Calculated properties

Calculations on hexagonal LiAuC$_2$ in P$\bar{6}$m2 with r2SCAN yield a stiffness matrix element C44 of 3.14 GPa and a Poisson's ratio (Voigt–Reuss–Hill average) of 0.300.

Calculations on a Mo$_{\mathrm{Cd}}$ center in tetragonal CdAs$_2$ in I4$_1$22 (1 out of 16) with r2SCAN yield a net spin magnetic moment per cell of 3.99 μ_B and a highest spin magnetic moment among all atomic sites of 2.836 μ_B.

With TASK, we obtain for Bi substituting for Se (site 2 of 2) in RbKLi2Se2 in P4mm (1 in 8) a net spin magnetic moment per cell of 1 μ_B and a highest spin magnetic moment among all atomic sites of 0.371 μ_B.

Calculations on orthorhombic YScInN$_3$(010) surface in Pmmn (9.4-Å-thick slab) with PBEsol yield an electron affinity (EA) of 2.73 eV.

Calculations on the (001) surface of Hf2TiO6 in P42/mnm (9.4 Å film) with LDA yield an electron affinity (EA) of 2.63 eV.

With r2SCAN, we obtain for the (010) surface of Sr2CoReO6 (strontium cobalt rhenium oxide) in P21/c, no. 14 (film 11.0 angstroms in thickness) (remark: not the ground state; doubtful) a surface energy of 1.29 J/m^2.

Calculations on an As$_{\mathrm{C}}$ center (site 1 of 6) in trigonal Nb$_2$WSi$_3$C$_6$ in P3m1 (1 out of 24) with r2SCAN yield a DOS within ~0.4 eV of E$_F$ of 0.275 states/eV per atom.

With r2SCAN0, we obtain for Na2LaReN4 in C2 an E$_{onset}$ (α = 10 μm⁻¹) of 3.958 eV, a power reflection coefficient at 589 nm of 16.55 %, a n at 589 nm of 2.372, an extinction coefficient at 589 nm of 0.000, a n at 193 nm of 2.038 and an extinction coefficient at 193 nm of 1.102.

With PBEsol+SOC, we obtain for beta-RbCrCl$_3$ (remark: not the ground state) a magnetic moment per atom of 0.80 μB/atom.

With HSE06, we obtain for a S$_{\mathrm{As}}$ center (site 2 of 4) in triclinic In$_3$B$_2$As$_4$Sb in P1 (1 out of 16) (remark: doubtful: it includes the strain energy of another functional's geometry) a substitutional energy of -0.01 eV.

With MS2, we obtain for an Au$_{\mathrm{Hg}}$ center in tetragonal Pd$_5$HgP in P4/mmm (1 out of 4) (remark: doubtful: it includes the strain energy of another functional's geometry) a substitutional energy of 0.59 eV.

Calculations on cubic Ga$_4$P$_3$Bi in P$\bar{4}$3m with PBEsol yield a formation energy per atom of -0.19 eV per atom.

Calculations on Sr3PtGa3Ge2 in P-62m with HSE12s (remark: doubtful) yield a DOS within ~0.2 eV of E$_F$ of 0.315 states/eV per atom.

Calculations on monoclinic AgCdInS$_3$(010) surface in Cm (8.1-Å-thick slab) with PBEsol yield a calculated E$_g$ of 1.29 eV.

Calculations on orthorhombic ScOBr in Pmmn with rVV10 (remark: doubtful) yield an electron band mass of 1.65 m₀.

Calculations on monoclinic Cd$_4$Hg$_2$Se$_5$Te in Cm with PET-MAD-S 1.6 (machine-learned potential) yield a bulk modulus of 45 GPa.